{"compound": "Ag3Zr6TiHf2", "space_group": "Cmmm, no. 65", "system": "+3% biaxial strain in the (001) plane", "method": "PBEsol", "calculated bandgap energy [eV]": 0.00}
{"compound": "PbSrNa2I6", "space_group": "R3, no. 146", "method": "r2SCAN+SOC", "calculated bandgap energy [eV]": 2.74}
{"compound": "BaPb2O3", "space_group": "C2/c", "method": "HSE06", "calculated bandgap energy [eV]": 2.59}
{"compound": "LaK2RbCl6", "space_group": "R3, no. 146", "system": "+1.5% uniaxial strain along [0001]", "method": "HSE06", "calculated bandgap energy [eV]": 6.65}
{"compound": "ScBrI2", "space_group": "C2/m, no. 12", "method": "r2SCAN+D3(BJ)+SOC", "calculated bandgap energy [eV]": 1.42}
{"compound": "Be2Zn3Se4Te", "space_group": "R3m", "method": "HSE06", "calculated bandgap energy [eV]": 2.51}
{"compound": "Al3GaN3As", "space_group": "Cm, no. 8", "method": "HSE06", "calculated bandgap energy [eV]": 0.00}
{"compound": "BaSr2Ti3O9", "space_group": "P4/mmm", "method": "PBEsol", "calculated bandgap energy [eV]": 1.83}
{"compound": "Bi2O2Te", "space_group": "Fmmm, no. 69", "method": "HSE06", "remark": "doubtful", "calculated bandgap energy [eV]": 0.42}
{"compound": "In3Al2P2Bi3", "space_group": "R3m, no. 160", "method": "HSE06", "calculated bandgap energy [eV]": 0.00}
{"compound": "Zn7S2Se3Te2", "space_group": "R3m, no. 160", "method": "WC", "calculated bandgap energy [eV]": 0.43}
{"compound": "Ga2MnBaGe", "space_group": "P4/mmm, no. 123", "system": "+1.2% biaxial strain in the (100) plane", "method": "HSE06", "calculated bandgap energy [eV]": 0.00}
{"compound": "YCu2Al3", "space_group": "P6/mmm", "system": "+3% shear strain between [0001] and [11-20]", "method": "r2SCAN", "calculated bandgap energy [eV]": 0.00}
{"compound": "Hf2C", "space_group": "P-31m, no. 162", "system": "on the lattice of Nb2C", "method": "r2SCAN+SOC", "calculated bandgap energy [eV]": 0.00}
{"compound": "Ga5In3P2As6", "space_group": "R3m, no. 160", "system": "+3.6% shear strain between [1-100] and [0001]", "method": "r2SCANh", "calculated bandgap energy [eV]": 0.79}
{"compound": "NaRb2P", "space_group": "P63/mmc, no. 194", "method": "HSE06", "calculated bandgap energy [eV]": 0.83}
{"compound": "SnTe", "space_group": "R-3m, no. 166", "method": "HSE06", "calculated bandgap energy [eV]": 0.00, "observed": "SnTe (NaCl type, Fm-3m): band gap 0.18 eV (at L)"}
{"compound": "Y2NiZnC", "space_group": "P4/mmm", "method": "HSE06", "calculated bandgap energy [eV]": 0.00}
{"compound": "CuNO3", "space_group": "R-3c, no. 167", "method": "HSEsol", "calculated bandgap energy [eV]": 1.91}
{"compound": "Ca2CdRbCsO4", "space_group": "Cm, no. 8", "method": "PBEsol", "calculated bandgap energy [eV]": 1.66}
{"compound": "In4GaP4As", "space_group": "Imm2", "method": "HSE06", "calculated bandgap energy [eV]": 1.22}
{"compound": "AlGaIn2SbAs2P", "space_group": "Cm, no. 8", "method": "WC", "calculated bandgap energy [eV]": 0.00}
{"compound": "CdHg5S4Se2", "space_group": "P1", "method": "HSE06+D3(BJ)", "calculated bandgap energy [eV]": 1.65}
{"compound": "La2Rh4NiPtB2", "space_group": "I4/mmm", "method": "r2SCAN", "calculated bandgap energy [eV]": 0.00}